DFT results

PBEsol predicts that neutral interstitial selenium (Se_i) in rhombohedral Y8PSe4S3 (R-3m, no. 166) (vs. pure elements, 32 atoms/cell) has a formation energy E_f of 2.87 eV.
r2SCAN predicts that NiAg2CuO4 (P2/m) has a unit-cell parameter a of 5.085 Å, a cell parameter along the b axis of 2.951 Å and a c-axis lattice parameter of 6.377 Å.